First-principles data

When rhombohedral As1 Cl1 Mg2 [R3m, rhombohedral] (external pressure of 2 GPa) is calculated with DFT-PBE, the calculated E_gap is 0.00 eV.

We ran DFT-PBEsol on tetragonal Te3 Tl5 [I4/mcm, tetragonal] and found that its calculated E_gap is 0.00 eV. Measurements on Te3 Tl5 (I4/mcm) find a band gap of 0 eV (body-centered tetragonal, a metal, no gap).

When rhombohedral ordered Cd₀.₅Zn₀.₅S [R3m, rhombohedral] is calculated with DFT-PBEsol, the calculated E_gap is 1.27 eV.

When TiSiO4 [Cmmm] (+2.4% uniaxial strain along [100]) is calculated with GW (G0W0 from PBE), the calculated E_gap is 2.72 eV.